r²SCAN+D4 run on IBr [#63] finished: interchain Eb = 71 meV/Å
r²SCAN+rVV10 run on BiCl [#12] finished: interchain Eb = 245 meV/Å